Computed values

[r²SCAN] tungsten diarsenide (space group C2/m), neutral W self-interstitial, 36-atom cell: largest shift of a host atom = 0.345 Å
[DFT-LDA] Ag₈In₂Mg (space group C2/m), (001) surface, 12.6 Å film (remark: doubtful: it includes the strain energy of another functional's geometry): surface energy = 1.28 J/m²
[r²SCAN] GeNb₃Si₂Ti₃ (space group P6̄2m), (101̄0) surface, 17.7 Å film: density of states within about 0.2 eV of the Fermi level = 0.635 states/eV per atom
[vdW-DF] BaBiLi (space group P4/nmm), neutral vacancy on the Bi sublattice, 24-atom cell, from the pure elements (remark: doubtful: it includes the strain energy of another functional's geometry): defect formation energy = 4.12 eV
[HSE] NbNi₃, (0001)-oriented film, about 13 Å thick, with Ta for the outermost Nb: calculated band gap = 0.00 eV
[AM05] C₂InSc₄Sn (space group P6̄m2), (112̄0) surface, 5.0 Å film (remark: doubtful): density of states within about 0.2 eV of the Fermi level = 0.380 states/eV per atom
[r²SCAN] Co2PtNi2, (001) film, about 8 Å thick ({110} on the underlying tetragonal axes), with Fe for the outermost Co: work function = 3.83 eV
[HSE] ScW₅ (space group C2/m): density of states within about 0.4 eV of the Fermi level = 0.557 states/eV per atom
[r²SCAN] Cd6Hg4Zn2SbSe11 (space group Cm): lattice constant a = 14.86 Å, lattice constant b = 8.550 Å, lattice constant c = 13.00 Å
[HSE] BaRuY₃ (space group P6₃/mmc), neutral vacancy on the Y sublattice, 30-atom cell, from the pure elements (remark: doubtful: it includes the strain energy of another functional's geometry): defect formation energy = 2.30 eV
[AM05] GeIrTi (space group P6̄2m): density of states within about 0.4 eV of the Fermi level = 0.721 states/eV per atom
[r2SCAN+rVV10] F₂LiMn₃S₄ (space group P3̄m1), P dopant on a S site (3-fold site), 1 in 12 (remark: doubtful: it includes the strain energy of another functional's geometry): substitution energy = 1.79 eV
[GGA-PBEsol] Co₅TaTi₄ (space group P4/mmm), (101) surface, 11.4 Å film: surface energy = 2.69 J/m²
[DFT-LDA] PdPt₂Se₃Te₃ (space group P31m) (remark: doubtful: it includes the strain energy of another functional's geometry): energy of mixing from Pt2PdTe6 and Pt2PdSe6 in the P-31m structure = 8.556 meV/atom
[r²SCAN] Mg2ZnN2 (space group C2/m), (100) surface, 4.6 Å film: work function = 4.08 eV
[GGA-PBEsol] Ag₂AlMnS₄ (space group C2): net moment = 0.50 μB per atom